{"compound": "Be2Sn2AsP3", "space_group": "C2", "method": "DFT-r2SCAN", "density [g/cm³]": 4.29, "energy above competing phases [meV/atom]": 6, "cohesive energy [eV/atom]": 3.67}
{"compound": "HfTaSe4", "space_group": "C2/m", "method": "r2SCAN+rVV10", "density [g/cm³]": 7.96, "energy above competing phases [meV/atom]": 44, "cohesive energy [eV/atom]": 5.50, "states at Fermi level [per eV per atom]": 0.34}